Computed values

Task: estimate the rev-vdW-DF2 result for an ordered monolayer of the thiol C11H24S (R-SH → RS* + ½ H2, R = undecyl) on clean copper (111) surface (3.64 molecules/nm², 1 per cell) (remark: this kind of calculation missed its lab check; without the metal adatoms that real thiolates bind; such tilts were far too large).
Answer: chain tilt with respect to the substrate normal 53 deg

Q: What does rev-vdW-DF2 give for an ordered monolayer of the phosphonic acid C8H19O3P (R-PO(OH)2 → RPO3* + H2, R = octyl) on clean molybdenum (110) surface (3.58 molecules/nm², 1 per cell) (remark: this kind of calculation missed its lab check; such tilts were far too large)?
A: The chain tilt with respect to the substrate normal is 51 deg.

Task: estimate the rev-vdW-DF2 result for an ordered monolayer of the alkyne C12H5F17 (R-C≡CH → RCC* + ½ H2, R = 1H,1H,2H,2H-perfluorodecyl) on clean tungsten (110) surface (3.54 molecules/nm², 1 per cell) (remark: this kind of calculation missed its lab check; such tilts were far too large).
Answer: chain tilt with respect to the substrate normal 29 deg

Q: What does rev-vdW-DF2 give for an ordered monolayer of the thiol C4H10S (R-SH → RS* + ½ H2, R = butyl) on clean ruthenium (0001) surface (5.29 molecules/nm², 1 per cell) (remark: this kind of calculation missed its lab check; such tilts were far too large)?
A: The chain tilt with respect to the substrate normal is 12 deg.